HSE06@PBE gives the (11-20) surface plane of CuPt-type AlInP2 (slab thickness = 6.1 Å) an electron affinity (EA) of 4.58 eV.